Computed values

Calculations on Fe2Pt3Ni3 in Pmmm with DFT-PBEsol yield a volume of 12.6 Å³/atom.